Task: estimate the vdW-DF3-opt1 result for SbS (P-3m1) (+2.25% shear strain between [11-20] and [0001]).
Answer: strain energy per atom 1.070 meV/atom and shear stress component 0.615 GPa